{"formula": "IrBaAsO₆", "sg": "P312", "xc": "LDA", "shear modulus (Hill average) [GPa]": 43.75, "Young's modulus (Hill average) [GPa]": 116.6, "elastic constant C11 [GPa]": 230.7, "elastic constant C12 [GPa]": 127.9, "elastic constant C13 [GPa]": 67.34, "elastic constant C33 [GPa]": 130.2}
{"formula": "ordered Hf₀.₇₅Zr₀.₂₅N", "sg": "Pmmm", "xc": "MACE-MPA-0 (machine-learned potential)", "formation energy [eV/atom]": -1.8}